HSE run on purple plague (AuAl2) in Fm-3m, +2.4% biaxial strain in the (001) plane finished: computed bandgap energy = 0.00 eV; vs experimental value: unstrained AuAl2 (Fm-3m): band gap = 0 eV (a metal, no gap)
DD-RSH-CAM run on HfZrTiS6 in Cm, monoclinic, +2.4% [010] uniaxial strain, lateral dimensions fixed finished: computed bandgap energy = 1.49 eV
GGA-PBEsol run on ZnTe in P6422, +2.25% shear strain between [0001] and [1-100] finished: computed bandgap energy = 0.45 eV; vs experimental value: unstrained ZnTe (cubic, F-43m): band gap = 2.26 eV (300 K)
HSE run on Si3CGe2 in I-4m2 finished: computed bandgap energy = 0.00 eV
HSE run on TiHf2O6 in P-31m, trigonal finished: computed bandgap energy = 3.82 eV
GGA-PBEsol run on TlLiMg3O4 in Cm finished: computed bandgap energy = 2.71 eV
optB88-vdW run on Al4NPAs2 in Pm finished: computed bandgap energy = 0.00 eV
GGA-PBEsol run on SrMgO4 in C2, monoclinic finished: computed bandgap energy = 2.86 eV